Computed values

cubic LiLuPdGe (F4̄3m) by DFT-r2SCAN => heat of formation -0.76 eV per atom
tetragonal Ta₆AgAu (P4/mmm), superlattice, 2/2 stacking by DFT-PBEsol => calculated band gap 0.00 eV